First-principles data

Experiment gives SiC (P63mc) a C44 of 163 GPa (4H, 300 K), a Poisson's ratio of 0.14 (4H), a Knoop hardness of 24.47 GPa (4-layer polytype, ceramic, 300 g load, mixed 4H/6H, powder with 0.22 wt% O), a longitudinal speed of sound of 13.5 km/s (4H) and a Debye temperature of 1300 K (4H, 300 K). Experiment gives SiC (phase not stated) a transverse speed of sound of 7640 m/s (ceramic, density 3.1 g/cm3, acoustic microscopy pulse echo). Within PET-OMat-S (machine-learned potential), 4H-carborundum (P6_3mc) (initial structure: P63mc) is found to have an elastic modulus C44 of 157.0 GPa, a Poisson's ratio (Hill) of 0.163, a HV (empirical estimate) of 27.96 GPa, a longitudinal acoustic velocity (polycrystalline average) of 12.04 km/s, a polycrystalline shear wave velocity of 7.640 km/s and a Debye characteristic temperature from elastic data of 1143 K.

TaGe2Sb (P3m1) (fixed VGe2Sb cell) was studied in LDA, where its average DOS within approximately ±0.4 eV of the Fermi level equals 0.553 states/eV per atom.

NiPd2Co (Cmmm) was studied in PBE, where its average DOS within approximately ±0.2 eV of the Fermi level equals 1.447 states/eV per atom, its average Fermi velocity equals 2.433 10⁵ m/s, its electron spin polarization in an energy window around EF equals -77.04 %, its largest on-site spin moment equals 1.971 μB, its unscreened plasma energy averaged over polarisation directions equals 5.960 eV and its direction-averaged resistivity scaling figure of merit (ρ0λ) equals 6.606 10⁻¹⁶ Ω m².

ordered InSe0.5S0.5 (P-6m2) was studied in r²SCAN+D3(BJ), where its calculated minimum direct band gap equals 0.836 eV.